We ran r2SCAN on Sr$_{24}$V$_{15}$O$_{60}$(PO$_4$) (space group #160) and found that its ΔE$_f$ is -3.1 eV per atom. We ran r²SCAN+rVV10 on Sc$_6$SbSe$_4$ (space group #63) and found that its ΔE$_f$ is -1.6 eV per atom. We ran r2SCAN on SnBi (space group #225) and found that its ΔE$_f$ is 0.1 eV per atom. We ran r2SCAN on Cu2Sb-type manganese aluminum germanide (space group #129) and found that its ΔE$_f$ is -0.2 eV per atom. We ran r²SCAN+rVV10 on Zr$_3$NbC$_4$ (space group #166) and found that its ΔE$_f$ is -1.0 eV per atom. We ran r2SCAN on Ca$_3$Pt$_2$Bi$_3$ (space group #63) and found that its ΔE$_f$ is -0.9 eV per atom. When KAu$_2$Cd$_4$ (space group #139) is calculated with r2SCAN, the ΔE$_f$ is -0.1 eV per atom. When ordered Sr$_{0.8}$Ca$_{0.2}$O (space group #166) is calculated with r²SCAN+rVV10, the ΔE$_f$ is -3.1 eV per atom. We ran PBEsol on PrPdSb (space group #194) and found that its ΔE$_f$ is -1.1 eV per atom. We ran r2SCAN on CoTiO3 (space group R32) and found that its ΔE$_f$ is -2.4 eV per atom. Experiment gives CoTiO3 (R-3) a formation enthalpy of -1207 kJ/mol (298 K). When Li$_5$PtZn$_2$ (space group #55) is calculated with r2SCAN, the ΔE$_f$ is -0.3 eV per atom. When HfSiTe (space group P4/nmm) is calculated with r²SCAN+D4, the ΔE$_f$ is -0.8 eV per atom.